Calculated properties

* galena (lead sulfide) (space group Fm-3m, No. 225), molybdenum at an interstitial site: DD-RSH-CAM (remark: a lower state may be missing; spin-orbit coupling matters here, and is left out; less sure for a partly filled d or f shell; a charge may not be stable; this method missed its lab check) (4+/3+) defect level above the top of the valence band 0.22 eV, (4+/3+) defect level below the bottom of the conduction band 0.36 eV, (3+/2+) defect level above the top of the valence band 0.49 eV, (3+/2+) defect level below the bottom of the conduction band 0.09 eV, (2+/+) defect level above the top of the valence band 0.58 eV, (2+/+) defect level below the bottom of the conduction band 0.01 eV
* bixbyite indium oxide, complex formed by hydrogen at an interstitial site and carbon on the oxygen site, total spin moment of 0 μB in the +3 charge state and 1 μB in the +2 charge state, with a metastable structure in the +3 charge state: HISS (remark: it has rearranged away from the named sites; one charge is never the lowest (negative U); this method missed its lab check) (3+/2+) defect level above the top of the valence band 1.83 eV, (3+/2+) defect level below the bottom of the conduction band 1.72 eV
* zincblende indium phosphide, complex formed by magnesium on the indium site and beryllium on the indium site, most stable geometry for each charge state: DD-r2SCAN (remark: the pair may not be bound) (0/2−) defect level above the top of the valence band 0.24 eV, pressure coefficient of the (0/-2) transition level relative to the valence band maximum -48 meV/GPa, pressure coefficient of the depth of the (0/-2) charge transition level below the conduction band edge 136 meV/GPa
* silicon-I, complex formed by a tellurium substitutional and a platinum substitutional, most stable geometry for each charge state: HSE06 hybrid DFT (2+/+) defect level above the top of the valence band 0.27 eV, pressure coefficient of the (+2/+1) transition level relative to the valence band maximum 0 meV/GPa, pressure coefficient of the depth of the (+2/+1) charge transition level below the conduction band edge -18 meV/GPa
* wurtzite aluminum nitride (space group P6_3mc, No. 186), complex formed by hydrogen at an interstitial site and titanium on the aluminum site, total spin moment of 1 μB in the +1 charge state and 0 μB in the 0 charge state, with a metastable structure in the +1 charge state: HSE06 hybrid DFT (remark: one charge is never the lowest (negative U)) (+/0) defect level above the top of the valence band 1.28 eV, (+/0) defect level below the bottom of the conduction band 4.32 eV
* 4H-silicon carbide, complex formed by a carbon vacancy and phosphorus on the carbon site, hk configuration on C sites, total magnetic moment 0 μ_B for q = +1 and 1 μ_B for q = 0: r2SCAN meta-GGA (remark: one charge is never the lowest (negative U); this method missed its lab check) (+/0) defect level above the top of the valence band 1.81 eV, (+/0) defect level below the bottom of the conduction band 0.80 eV
* zincblende gallium arsenide, osmium on the gallium site, most stable geometry for each charge state: r2SCAN meta-GGA (+/0) defect level above the top of the valence band 0.69 eV, pressure coefficient of the (+1/0) transition level relative to the valence band maximum -5 meV/GPa, pressure coefficient of the depth of the (+1/0) charge transition level below the conduction band edge 116 meV/GPa
* GaAl3P4 (space group P-43m), interstitial W, an ordered alloy: HSE06 hybrid DFT (remark: a lower state may be missing; spin-orbit coupling matters here, and is left out; less sure for a partly filled d or f shell; a charge may not be stable; this method missed its lab check) (3+/2+) defect level above the top of the valence band 0.13 eV, (3+/2+) defect level below the bottom of the conduction band 2.18 eV
* argutite (germanium dioxide), rhodium on the germanium site, most stable geometry for each charge state: HSE06 hybrid DFT (remark: not checked against measurements) (+/0) defect level above the top of the valence band 0.69 eV, pressure coefficient of the (+1/0) transition level relative to the valence band maximum -2 meV/GPa, pressure coefficient of the depth of the (+1/0) charge transition level below the conduction band edge 54 meV/GPa
* wurtzite ZnO (space group P63mc), Ag on Zn's site next to Al on Zn's site, in its lowest form at each charge: HSE06 hybrid DFT (remark: not checked against measurements) (+/0) defect level above the top of the valence band 0.77 eV, pressure coefficient of the (+1/0) transition level relative to the valence band maximum -1 meV/GPa, pressure coefficient of the depth of the (+1/0) charge transition level below the conduction band edge 17 meV/GPa
* an extra Co atom in amorphous SrTiO3, mean over cells' lowest sites: r2SCAN meta-GGA (remark: not checked against measurements; a learned potential made the glass) (3+/2+) defect level above the top of the valence band 0.82 eV, (2+/+) defect level above the top of the valence band 2.41 eV, (+/0) defect level above the top of the valence band 3.25 eV
* alpha-Al2O3 (space group R-3c), Cl on O's site next to Cl on O's site, in its lowest form at each charge: DD-r2SCAN (remark: not checked against measurements) (2+/0) defect level above the top of the valence band 8.49 eV, pressure coefficient of the (+2/0) transition level relative to the valence band maximum 21 meV/GPa, pressure coefficient of the depth of the (+2/0) charge transition level below the conduction band edge 29 meV/GPa
* ordered Mg0.5Zn0.5Se (space group P-4m2, No. 115), potassium at an interstitial site, chemically ordered alloy: r2SCAN+rVV10 with HSE06 band edges (remark: the carriers may be the host's own; a lower state may be missing; the host's gap may be too narrow) (+/0) defect level above the top of the valence band 2.57 eV, (+/0) defect level below the bottom of the conduction band 0.37 eV
* ordered AlSb0.75As0.25 (space group P-43m, No. 215), carbon on the aluminum site, chemically ordered alloy: G0W0@r2SCAN + r2SCAN+rVV10 relaxation energies (remark: spin-orbit coupling matters here, and is left out; not converged with the cell's size; not checked against measurements) (+/0) defect level above the top of the valence band 0.92 eV, (0/−) defect level above the top of the valence band 1.20 eV
* diamond-cubic germanium (space group Fd-3m, No. 227), complex formed by a tin substitutional and a sulfur substitutional, most stable geometry for each charge state: DD-r2SCAN (+/0) defect level above the top of the valence band 0.47 eV, pressure coefficient of the (+1/0) transition level relative to the valence band maximum -17 meV/GPa, pressure coefficient of the depth of the (+1/0) charge transition level below the conduction band edge 66 meV/GPa
* ordered In0.75Al0.25As (space group P-43m, No. 215), manganese on the indium site, chemically ordered alloy: HSE06 hybrid DFT (remark: not converged with the cell's size; spin-orbit coupling matters here, and is left out; less sure for a partly filled d or f shell; this method missed its lab check) (0/−) defect level above the top of the valence band 0.10 eV, (0/−) defect level below the bottom of the conduction band 0.94 eV
* antiferrodistortive strontium titanate, technetium on the titanium site, spin state with total moment 0 μB for defect charge +3 and 1 μB for defect charge +2: r2SCAN meta-GGA (remark: depends on the cell's size; may include a distortion of the host itself; this method missed its lab check) (3+/2+) defect level above the top of the valence band 0.87 eV, (3+/2+) defect level below the bottom of the conduction band 1.44 eV
* zincblende zinc sulfide (space group F-43m, No. 216), zinc vacancy, spin state with total moment 0 μB for defect charge 0 and 1 μB for defect charge -1: r2SCAN meta-GGA (remark: the spin is unsure; one charge is never the lowest (negative U); less sure for a partly filled level; this method missed its lab check) (0/−) defect level above the top of the valence band 0.15 eV, (0/−) defect level below the bottom of the conduction band 2.56 eV
* ordered Ga0.5Al0.5Sb (space group P-4m2, No. 115), tantalum at an interstitial site, chemically ordered alloy: DD-RSH-CAM (remark: a lower state may be missing; spin-orbit coupling matters here, and is left out; less sure for a partly filled d or f shell; this method missed its lab check) (2+/+) defect level above the top of the valence band 0.50 eV, (2+/+) defect level below the bottom of the conduction band 0.66 eV, (+/0) defect level above the top of the valence band 0.84 eV, (+/0) defect level below the bottom of the conduction band 0.33 eV
* ordered AlSb0.125As0.875 (space group F-43m, No. 216), magnesium at an interstitial site, chemically ordered alloy: HSE06 hybrid DFT (remark: a lower state may be missing; the guest may have taken a host atom's site; this method missed its lab check) (2+/0) defect level above the top of the valence band 1.36 eV, (2+/0) defect level below the bottom of the conduction band 0.30 eV
* wurtzite beryllium oxide, iron on the beryllium site: r2SCAN with HSE06 band edges (remark: less sure for a partly filled d or f shell; an unsure finite-size correction; the host's gap may be too narrow; this method missed its lab check) (2−/3−) defect level above the top of the valence band 9.17 eV, (2−/3−) defect level below the bottom of the conduction band 0.39 eV
* Ge4SeS3 (space group P-1), interstitial Mg, an ordered alloy: DD-RSH-CAM (remark: a lower state may be missing; the guest may have taken a host atom's site; this method missed its lab check) (2+/0) defect level above the top of the valence band 0.75 eV, (2+/0) defect level below the bottom of the conduction band 0.82 eV
* interstitial Ge in Si-rich a-SiN:H (13 at.% H), mean over the most stable site of each cell: r2SCAN meta-GGA (remark: not checked against measurements; the glass is a bond-switching model) (2+/0) defect level above the top of the valence band 0.06 eV
* diamond (carbon), vanadium substitutional, spin state with total moment 1 μB for defect charge 0 and 2 μB for defect charge -1: HISS (remark: this method missed its lab check) (0/−) defect level above the top of the valence band 3.30 eV, (0/−) defect level below the bottom of the conduction band 2.72 eV
* IGZO (InGaZnO4) (space group P2/m, No. 10), complex formed by a zinc-on-gallium antisite defect and magnesium on the zinc site, ordered cations, spin moment of 1 μB in the 0 charge state and 0 μB in the -1 charge state: HSE06 hybrid DFT (0/−) defect level above the top of the valence band 0.64 eV, (0/−) defect level below the bottom of the conduction band 2.38 eV
* ordered AlSb0.5As0.5 (space group P-4m2, No. 115), tellurium on the arsenic site, chemically ordered alloy: r2SCAN+rVV10 with HSE06 band edges + a hydrogenic model with r2SCAN's band mass (remark: spin-orbit coupling matters here, and is left out; this method missed its lab check) (+/0) defect level above the top of the valence band 1.31 eV, (+/0) defect level below the bottom of the conduction band 0.02 eV
* monoclinic HfO2 (space group P21/c), vacancy of O next to a vacancy of O, on the O site with 4 Hf neighbours at a mean 2.20 Å and the O site with 3 Hf neighbours at a mean 2.08 Å, net spin 1 μB at charge +1 and 0 μB at charge 0: HISS (remark: this method missed its lab check) (+/0) defect level above the top of the valence band 4.81 eV, (+/0) defect level below the bottom of the conduction band 1.77 eV
* low quartz (silica), complex formed by carbon on the oxygen site and arsenic on the silicon site, total spin moment of 2 μB in the +3 charge state and 1 μB in the +2 charge state, with a metastable structure in the +2 charge state: DD-r2SCAN (remark: it has rearranged away from the named sites; one charge is never the lowest (negative U); the same atoms are lower as another defect; the spin is unsure; the pair isn't bound at some charges; an unsure charge correction) (3+/2+) defect level above the top of the valence band 2.59 eV, (3+/2+) defect level below the bottom of the conduction band 7.99 eV
* ZrSiO4 (space group I41/amd), vacancy of Si, net spin 1 μB at charge -3 and 0 μB at charge -4: HISS (remark: one charge is never the lowest (negative U); this method missed its lab check) (3−/4−) defect level above the top of the valence band 3.53 eV, (3−/4−) defect level below the bottom of the conduction band 3.89 eV
* single Ir interstitial in borosilicate glass containing four B per 15 Si atoms, mean over the most stable site of each cell: r2SCAN+rVV10 on r2SCAN geometries (remark: not checked against measurements; the glass is a bond-switching model; inside a band) (3+/2+) defect level above the top of the valence band -0.85 eV
* cristobalite-like germanium diselenide (space group I-42d, No. 122), phosphorus at an interstitial site: G0W0@r2SCAN + r2SCAN+rVV10 relaxation energies (remark: a lower state may be missing; the guest may have taken a host atom's site; a charge may not be stable; an unsure finite-size correction; not converged with the cell's size; not checked against measurements) (3+/+) defect level above the top of the valence band 0.10 eV
* wurtzite GaN (space group P63mc), Be on Ga's site next to Mn on Ga's site, in its lowest form at each charge: DD-r2SCAN (remark: not checked against measurements) (+/0) defect level above the top of the valence band 1.12 eV, pressure coefficient of the (+1/0) transition level relative to the valence band maximum -1 meV/GPa, pressure coefficient of the depth of the (+1/0) charge transition level below the conduction band edge 39 meV/GPa